| formula | symmetry | system | theory | result |
|---|---|---|---|---|
| SrUO2N | I4/mcm | - | r2SCAN shifted to the HSE06 gap | refractive index at long wavelengths 2.19; electronic permittivity 4.79; refractive index at 589 nm 2.25; birefringence at long wavelengths 0.371; birefringence at 589 nm 0.412; Abbe number 28 |
| CsLiZn2Cl6 | C2/c | - | r2SCAN+rVV10 | quadrupole coupling size (Li) 0.115 MHz; highest NQR line (Li) 0.065 MHz; field gradient Vzz (Zn) -4.16 ×10²¹ V/m²; field gradient's asymmetry (Zn) 0.73; quadrupole coupling size (Zn) 12.3 MHz; highest NQR line (Zn) 3.40 MHz |
| NdTl | Pm-3m | - | r2SCAN meta-GGA | states at the Fermi level 0.61 per eV per atom |
| La6CoRh2Ir | R3 | 193Ir Mössbauer spectroscopy | r2SCAN meta-GGA | isomer shift against Ir metal (Ir) 3.34 mm/s |
| Ca6CoN5 | P6_3/mcm | - | r2SCAN meta-GGA | elastic constant (C11) 157 GPa; elastic constant (C12) 60.1 GPa; elastic constant (C13) 36.1 GPa; elastic constant (C33) 167 GPa; elastic constant (C44) 24.6 GPa |
| Cu4ZnAl3 | Pmma | - | r2SCAN meta-GGA | states at the Fermi level 0.19 per eV per atom |
| Nd3CuSnS7 | P6_3 | - | r2SCAN meta-GGA | nearest neighbours (Cu–S) 2.24 Å; nearest neighbours (Sn–S) 2.37 Å; nearest neighbours (Nd–S) 2.80 Å |
| LaNiRhGaSb | P4/nmm | - | r2SCAN meta-GGA | reflectance (450 nm) 44 %; reflectance (550 nm) 47 %; reflectance (633 nm) 49 %; reflectance (650 nm) 49 % |
| LaRuSi2 | P21/m | - | r2SCAN meta-GGA | elastic constant (C11) 235 GPa; elastic constant (C12) 104 GPa; elastic constant (C13) 70.1 GPa; elastic constant (C22) 165 GPa; elastic constant (C23) 80.3 GPa; elastic constant (C33) 225 GPa |
| VRh4Zn2In | P4/mmm | - | r2SCAN meta-GGA | bulk modulus 204 GPa |
| MoBe12 | I4/mmm | - | r2SCAN meta-GGA | mean Bader charge (Mo) -0.52 e; mean Bader charge (Be) 1.08 e |
| Mg3In2Cl8 | C2/m | - | r2SCAN+rVV10 | energy of formation -1.82 eV/atom |